TASK on r²SCAN geometries predicts that GaAs:Mn (F-43m, N_Mn = 6.9×10²⁰ cm⁻³, 3.12% of Ga sites) (regular array of uncharged dopant atoms, r2SCAN-optimized cell of the undoped host, site point group -43m, spin-orbit effects omitted) (remark: not checked against measurements) has an energy of the conduction valley at L relative to the band edge (undoped host) of 0.337 eV and a change on doping in the energy of the conduction valley at L relative to the band edge of 0.006 eV.
CCSD(T)//ωB97X-D3(BJ) gives the gas-phase ion-pair formation e⁻ + Hf(NH2)3(NMe2) → Hf(NH2)2(NMe2)⁺ + NH2⁻ + e⁻ (remark: not checked against measurements) a thermochemical threshold energy at 0 K of 9.45 eV.